{"formula": "NaErSe2", "sg": "R-3m", "case": "at 300 K", "xc": "r²SCAN", "frequency below which heat is carried in 100 nm grains (50%) [cm-1]": 69, "frequency below which heat is carried in 100 nm grains (90%) [cm-1]": 145}
{"formula": "FeYBa₂O₅", "sg": "P2₁/c, no. 14", "case": "at 300 K", "xc": "r²SCAN+U", "frequency below which heat is carried in 100 nm grains (50%) [cm-1]": 44, "frequency below which heat is carried in 100 nm grains (90%) [cm-1]": 234}
{"formula": "Li2CuW2O8", "sg": "P-1", "case": "at 300 K", "xc": "r²SCAN", "frequency below which heat is carried in 100 nm grains (50%) [cm-1]": 69, "frequency below which heat is carried in 100 nm grains (90%) [cm-1]": 292}
{"formula": "CrPS₄ (chromium thiophosphate)", "sg": "P1̄, no. 2", "case": "at 300 K", "xc": "r²SCAN+rVV10", "frequency below which heat is carried in 100 nm grains (50%) [cm-1]": 76, "frequency below which heat is carried in 100 nm grains (90%) [cm-1]": 215}